Calculated properties

crystal & system & theory & remark & work function [eV] \\
\hline
VNICl3 & S substituting for Cl (site 3 of 3) in a sheet, 16.7% S & r2SCAN & doubtful & 6.71 \\